DFT results

compound; space group; functional; remark; result
cubic BaF2(110) on an antifluorite Mg2Si(110) substrate, coincidence cell 3; -; r2SCAN+rVV10; -; "work of interfacial separation 1.07 J m-2; shortest interatomic distance across the interface 1.98 Å; interface dipole Δ -2.69 eV"
Fe-Co-Ga compound Fe8Co2Ga; No. 12; r2SCAN; -; ΔHf -0.09 eV per atom
WSSe on MgPSe3; -; r2SCAN+rVV10; -; "binding energy between the layers 14.5 meV/Å^2; vertical distance between the layers 3.54 Å; interface dipole Δ 0.0263 eV"
X1-La2SiO5(100) grown on tetragonal K2HgO2(101), coincidence cell 3; -; r2SCAN+rVV10 with HSE06 band edges; -; "valence band step from K2HgO2 to La2SiO5 -0.178 eV; conduction band step from K2HgO2 to La2SiO5 2.78 eV"
rhombohedral YI3(0001) on a tetragonal Cu2WS4(001) substrate; -; r2SCAN+rVV10; -; "work of interfacial separation 0.216 J m-2; shortest interatomic distance across the interface 3.74 Å; interface dipole Δ -0.0818 eV"
scandium iron silicide ScFe2Si2; No. 57; r2SCAN; -; "largest atom-resolved magnetic moment 2.20 μ_B; spontaneous magnetization 0.00 T; E(lowest non-FM order) − E(FM) -94 meV per magnetic atom"
cubic Fe(110) on a tetragonal CuGaSe2(110) substrate; -; r2SCAN+rVV10; this method failed a lab check: work of separation; work of interfacial separation 2.07 J m-2
CoSi2 deposited on GaAs(001); -; r2SCAN with HSE06 band edges; "this method failed a lab check: a barrier's change between two contacts on one III–V crystal; this method failed a lab check: a barrier's change between two nitrides or other such compounds on Si or Ge"; "φBn 0.638 eV; φBp 0.587 eV"
hexagonal Mg(0001)/rhombohedral TlErS2(0001) interface; -; r2SCAN+rVV10 with HSE06 band edges; "this method failed a lab check: a barrier's change between two metals on one substrate; 4f levels left out"; "φBn 1.19 eV; φBp 0.621 eV"
tetragonal Y2Ge2O7(001) on an anti-Ruddlesden–Popper Ca4Bi2O(001) substrate; -; r2SCAN+rVV10; -; shortest interatomic distance across the interface 2.24 Å
rhombohedral LaCuO2(01-12) on a cubic ZnSe(100) substrate; -; r2SCAN+rVV10; -; "work of interfacial separation 0.894 J m-2; shortest interatomic distance across the interface 1.95 Å; interface dipole Δ -1.49 eV"
Zn0.75Mg0.25Se0.375Te0.625/AlSb0.4375P0.5625 heterojunction (substrate: Zn0.4375Cd0.5625Se(110)); -; HSE06 + spin-orbit coupling; -; "valence band step from AlSb0.4375P0.5625 to Zn0.75Mg0.25Se0.375Te0.625 -0.426 eV; calculated bandgap of Zn0.75Mg0.25Se0.375Te0.625 2.00 eV"
monolayer GaS stacked on monolayer SnSe; -; r2SCAN+rVV10 with HSE06 band edges; -; conduction band step from SnSe to GaS -0.335 eV
Co(0001)–fluorite-type PbF2(110) interface; -; r2SCAN+rVV10; this method failed a lab check: a work of adhesion's change between two substrates; "work of separation (WoS) 0.600 J m-2; interfacial work of adhesion (bounded above by 2γ of the metal) 0.604 J m-2; Young contact angle θY 140 °"
Zn(0001)–C-ended ζ-Fe2N-type W2C(110) interface; -; r2SCAN+rVV10; -; "work of separation (WoS) 1.84 J m-2; interfacial work of adhesion (bounded above by 2γ of the metal) 1.15 J m-2; Young contact angle θY 0 °; interface distance d_int 2.01 Å"
monolayer HfSSe stacked on monolayer ZrSSe; -; r2SCAN+rVV10 with HSE06 band edges; -; conduction band step from ZrSSe to HfSSe 0.152 eV
rhombohedral NaHF2(01-12) on a trigonal SiO2(01-11) substrate; -; r2SCAN+rVV10; -; "work of interfacial separation 0.973 J m-2; shortest interatomic distance across the interface 1.04 Å; interface dipole Δ -0.0684 eV"
tetragonal W2B(101) on a cubic TaN(100) substrate; -; r2SCAN+rVV10; -; "work of interfacial separation 3.93 J m-2; shortest interatomic distance across the interface 2.12 Å; CPD 1.36 eV"
α-AlAsO4(0001) grown on trigonal Er2O2Se(0001); -; r2SCAN+rVV10 with HSE06 band edges; 4f levels left out; "valence band step from Er2O2Se to AlAsO4 -4.36 eV; conduction band step from Er2O2Se to AlAsO4 -1.10 eV"
hexagonal AlN(0001)A on an orthorhombic Zn2SnO4(101) [spinel (111)] substrate; -; r2SCAN+rVV10; -; "work of interfacial separation 4.61 J m-2; shortest interatomic distance across the interface 1.80 Å; interface dipole Δ -0.257 eV"
C2221 Y3TaO7(110) on I41/amd GdVO4(100); -; r2SCAN+rVV10; -; "work of interfacial separation 1.48 J m-2; shortest interatomic distance across the interface 2.30 Å; interface dipole Δ -0.724 eV"
Sn(100)–rock salt-type KBr(001) interface; -; r2SCAN+rVV10; this method failed a lab check: a work of adhesion's change between two substrates; "work of separation (WoS) 0.260 J m-2; interfacial work of adhesion (bounded above by 2γ of the metal) 0.262 J m-2; Young contact angle θY 124 °"
zinc-blende ZnTe(111)B on a hexagonal CdSe(0001)A substrate; -; r2SCAN+rVV10; -; "work of interfacial separation 1.12 J m-2; shortest interatomic distance across the interface 2.50 Å; interface dipole Δ 0.709 eV"
tetragonal MoO2(001)/cubic Li2S(111) interface; -; r2SCAN+rVV10 with HSE06 band edges; this method failed a lab check: a barrier's change between two metals on one substrate; "φBn 1.82 eV; φBp 2.50 eV"
monolayer CdBr2 stacked on monolayer MoSe2; -; r2SCAN+rVV10; -; "binding energy between the layers 12.6 meV/Å^2; vertical distance between the layers 3.54 Å; interface dipole Δ -0.0568 eV"
hexagonal CaP(10-10) grown on cubic SiGe(110); -; r2SCAN+rVV10 with HSE06 band edges; -; "valence band step from SiGe to CaP -0.514 eV; conduction band step from SiGe to CaP -0.496 eV"
1L-WSe2 supported on In(101); -; r2SCAN+rVV10 with HSE06 band edges; this method failed a lab check: a barrier's change between two contacts, against spectra; "φBn 0.485 eV; φBp 1.26 eV"
Ca deposited on AlGaAs2(110); -; r2SCAN; -; areal energy density of the interface -2.65 J m-2
Pa-3 RuSe2(100) on I-4 ZnIn2Te4(100); -; r2SCAN+rVV10 with HSE06 band edges; -; "valence band step from ZnIn2Te4 to RuSe2 -0.511 eV; conduction band step from ZnIn2Te4 to RuSe2 -0.730 eV"
cubic GaAs(100) on an orthorhombic SrBi2Ta2O9(100) substrate; -; r2SCAN+rVV10; -; "shortest interatomic distance across the interface 1.88 Å; interface dipole Δ 0.311 eV"
Cmcm Ta3N5(001) on R-3m RbLuO2(10-14); -; r2SCAN+rVV10; -; "work of interfacial separation 1.41 J m-2; shortest interatomic distance across the interface 2.00 Å; interface dipole Δ 3.19 eV"
orthorhombic BaCu2Se2(100) grown on tetragonal InGaP2(112) [zincblende (110)]; -; r2SCAN+rVV10 with HSE06 band edges; -; "valence band step from InGaP2 to BaCu2Se2 0.00144 eV; conduction band step from InGaP2 to BaCu2Se2 -0.0894 eV"